r2SCAN+rVV10 predicts that a surface Cu atom (bonded to 9 Cu, and to N of the adsorbate; 0.2 Å above the adsorbate-free surface's top heavy atom) beside the adsorbed product of the step NMe2* → MeN=CH2* + H* (earlier: NMe2 is adsorbed alone) on clean (111) surface of copper (coverage 1.14 per nm²) (remark: the product may have lower forms) has a shortest bond length Cu-Cu of 2.52 Å, a longest bond length Cu-Cu of 2.62 Å and a bond length Cu-N (to the adsorbate) of 2.05 Å.